Simulation summary

Calculations on Ga1 In1 Zr4 (P4/mcc, tetragonal) with r2SCAN yield a ⟨V_Bader⟩(Zr) of 20.1 Å3, a ⟨V_Bader⟩(In) of 26.5 Å3 and a ⟨V_Bader⟩(Ga) of 23.1 Å3.

Calculations on C2 Na1 O6 Ru1 (R-3, rhombohedral) with r2SCAN yield a Ru 4d electron count per atom (filled states) of 6.3, a centroid of the occupied Ru 4d PDOS (E_VBM = 0) of -1.97 eV, a C 2p electron count per atom (filled states) of 1.4, a centroid of the occupied C 2p PDOS (E_VBM = 0) of -7.92 eV, an O 2p electron count per atom (filled states) of 4.7 and a centroid of the occupied O 2p PDOS (E_VBM = 0) of -5.18 eV.

With r2SCAN, we obtain for Ca3 Pd2 Pt1 (Cmmm, orthorhombic) a calculated energy gap including spin-orbit interaction of 0.00 eV.

With r2SCAN+rVV10, we obtain for Br8 Ge2 Sn1 Tl1 (P-1, triclinic) a shortest Ge–Br distance of 2.47 Å, a shortest Sn–Br distance of 2.77 Å and a shortest Tl–Br distance of 3.23 Å.